{"formula": "ordered Ga1.5Al1.5Sb1.5As0.5Bi", "sg": "Cm", "xc": "DFT (LDA)", "remark": "doubtful: it includes the strain energy of another functional's geometry", "energy of mixing from GaAlSbBi and GaAlSbAs in the R3m structure [meV/atom]": -2.679}
{"formula": "Ga3Al3Sb3BiAs2", "sg": "Cm", "xc": "DFT (LDA)", "remark": "doubtful: it includes the strain energy of another functional's geometry", "energy of mixing from GaAlSbBi and GaAlSbAs in the R3m structure [meV/atom]": -2.796}